We ran DFT-HSE06 on an O vacancy with 2 Al in place of 2 Hf beside it near the interface of amorphous HfO2 on amorphous In2O3 (0.0 Å into the amorphous HfO2 from interface 1) (remark: one site in one model) and found that its total spin magnetic moment (q = +2) is 0.00 μ_B.
When a surface N atom (bonded to 2 H and Si, and to Hf of the adsorbate; 0.1 Å below the adsorbate-free surface's top heavy atom; one of 2 alike) beside the adsorbed product of the step N-H* + HfCl4 → N-HfCl3* + HCl on α-cristobalite SiO2(101) with 4.9 NH2 per nm² (coverage 0.61 per nm²) is calculated with r2SCAN on r2SCAN+rVV10 geometries (remark: one of several forms of this termination; the surface is metastable, as it has a lower form; the product may have lower forms), the Bader effective charge of nitrogen in the ground state is -1.65 e, the atoms-in-molecules (AIM) charge on N with the core vacancy present and its charge counted is -1.44 e and the max–min spread in initial-state N 1s chemical shifts among like atoms is 0.10 eV.
When CH3C(C)CHC(C)CH3 adsorbed on Ru(0001) precovered with 3.9 N per nm² (1.02 nm² cell) is calculated with rev-vdW-DF2 (remark: this method missed its lab check on clean surfaces; the layer rearranges into a higher form than its reference, and a lower one may exist; the search may have missed a lower arrangement of the layer), the formation energy w.r.t. CH4(g) + H2(g) is 5.61 eV and the adsorption energy relative to that on the clean surface (positive = destabilized) is 0.98 eV.
We ran DFT-r2SCAN on a freestanding 2.9-nm-thick (110)-oriented thin film of molybdenum in Im-3m (13-atomic-layer slab, ordered N adsorption on the top side at 7.1 × 10¹⁴ atoms/cm², conduction along [1-1-1] at 300 K, site-projected within atomic spheres) and found that its ballistic conductance projected onto layer 6 from the top, normalized to the total is 7.4 %, its ballistic conductance projected onto layer 7 from the top, normalized to the total is 7.5 %, its ballistic conductance projected onto layer 8 from the top, normalized to the total is 7.4 %, its ballistic conductance projected onto layer 9 from the top, normalized to the total is 7.3 %, its ballistic conductance projected onto layer 10 from the top, normalized to the total is 7.3 % and its ballistic conductance projected onto layer 11 from the top, normalized to the total is 7.2 %.
We ran DFT-r2SCAN on a Ga atom (neighbours O at 1.79, 1.81, 1.87 and 2.11 Å; nearest metal Ga at 3.13 Å; 3.92 Å from the defect) at an O vacancy (charge +2; the missing O was bonded to 3 Ga; nearest metals Ga at 1.9 Å, Ga at 1.9 Å, Ga at 2.4 Å, Zn at 2.7 Å and Zn at 3.1 Å) in amorphous In-Ga-Zn oxide (In:Ga:Zn = 1:3:2) (remark: not checked against measurements; a learned potential made the glass; without the cell's charged background, about 0.2 eV higher per unit of positive charge; with the core hole its sign may differ) and found that its Ga 1s binding energy shift in the initial-state approximation, relative to the Ga mean in the pristine film is 0.79 eV and its change in the atom's initial-state Ga 1s binding energy on introducing the defect is 1.00 eV.
When the dissociation of SnF2Cl2⁻ into SnFCl2⁻ and F in the gas phase is calculated with ωB97M-V//ωB97X-D3(BJ) (remark: not checked against measurements), the dissociation energy (T = 0 K) is 3.03 eV.
We ran HSE06 on r2SCAN geometries on an O atom (bonded to 1 Ga and 3 Zn; 3.69 Å from the defect) at interstitial H (charge +1; as a hydroxyl; nearest metals Zn at 2.5 Å, Zn at 2.5 Å, Zn at 2.5 Å, Zn at 2.9 Å and Ga at 2.9 Å) in amorphous gallium zinc oxide with an atomic Ga:Zn ratio of 1:2 (remark: such values missed their lab check; a learned potential made the glass) and found that its oxygen-17 quadrupolar coupling C_Q is 3.47 MHz.
We ran PBEsol at r2SCAN's lattice on the (H_i–Cl_O) defect complex in sapphire (alumina) (charge +2, C1 symmetry, local vibrational mode: the 2nd highest of 3, a bend or wag of H across its bond to O) and found that its vibrational frequency in the harmonic approximation is 1239 1/cm.
When the point defect N_i in zinc blende aluminum arsenide (in the energetically most favorable arrangement on its migration route) is calculated with DFT-r2SCAN (remark: not checked against measurements), the algebraically smallest eigenvalue of Pij, the elastic dipole tensor, in the -1 charge state with EF at the valence-band edge (positive if the crystal expands) is 1.0 eV, the middle eigenvalue of the elastic dipole tensor, charge state -1, EF at the valence band maximum (positive for lattice expansion) is 3.9 eV and the maximum eigenvalue of the elastic dipole tensor Pij for q = -1 and EF = E_VBM (positive = expansive) is 8.5 eV.
When the gas-phase dissociation NiCpF⁻ → NiF + Cp⁻ is calculated with ωB97M-V//ωB97X-D3(BJ) (remark: not checked against measurements; the double hybrid and the other functionals disagree), the dissociation energy (T = 0 K) is 3.00 eV.
We ran DFT-HSE06 on Si on Ga's site next to interstitial H in wurtzite GaN in P63mc (in its lowest form at each charge) (remark: the pair may not be bound; not checked against measurements) and found that its algebraically smallest eigenvalue of Pij, the elastic dipole tensor, in the +2 charge state with EF at the valence-band edge (positive if the crystal expands) is 1.4 eV, its middle eigenvalue of the elastic dipole tensor, charge state +2, EF at the valence band maximum (positive for lattice expansion) is 3.3 eV and its maximum eigenvalue of the elastic dipole tensor Pij for q = +2 and EF = E_VBM (positive = expansive) is 5.6 eV.
We ran PBEsol on HSE06 geometries on the (C_Si–B_Si) defect complex in beta-silicon nitride (charge 0, spin 1/2, about C1 symmetry, nucleus: Si with 4 N at 1.72 to 1.73 Å, 1.72 Å from the atom with the most spin, the higher in isotropic coupling's size of 2 such) and found that its Voronoi spin population of the atom is 0.009 electrons.
When an O atom (neighbours Ga at 1.86 Å (which has 5 O), Zn at 1.91 Å (4 O), In at 2.06 Å (5 O); 2.53 Å from the defect) at an O vacancy (charge +2; the missing O was bonded to 1 In and 2 Ga; nearest metals In at 1.8 Å, Ga at 1.9 Å, Ga at 2.2 Å, Ga at 3.5 Å and Zn at 3.7 Å) in amorphous In-Ga-Zn oxide (In:Ga:Zn = 1:2:1) is calculated with DFT-r2SCAN (remark: such values missed their lab check; a learned potential made the glass; includes a lasting rearrangement of the glass), the oxygen-17 quadrupolar coupling C_Q is 5.37 MHz and the quadrupole asymmetry parameter η is 0.50.
We ran DFT-r2SCAN on the noncentrosymmetric orthorhombic Pca2₁ polymorph of Hf0.5Zr0.5O2 (in-plane lattice fixed to the polar phase's (001) plane at +2% biaxial strain, most stable orientation of this phase, one Hf16Zr16O64 special quasirandom structure) (remark: not checked against measurements) and found that its ΔE vs. polar Pca21 film is -12.3 meV per formula unit.
When Chevrel-phase Mo6S8Tl (cell and coordinates from the r²SCAN meta-GGA) is calculated with DFT-r2SCAN, the ρ₀λ product along a (constant mean free path approximation) is 38.6 ×10⁻¹⁶ Ω m², the product of bulk resistivity and electron mean free path for current along c, with constant mean free path is 41.9 ×10⁻¹⁶ Ω m² and the product of bulk resistivity and electron mean free path ρ0λ (constant λ, conductivity averaged over directions) is 39.6 ×10⁻¹⁶ Ω m².
When CH3CNCH on Ni-terminated δ-Ni2Si(100), axes b < a < c is calculated with rev-vdW-DF2, the Bader charge on the adsorbate (net) is -0.25 e, the work-function difference between the surface with and without the adsorbate, one adsorbate per 1.05 nm² is -0.30 eV and the ω_max of the adsorbate (harmonic) is 3040 1/cm.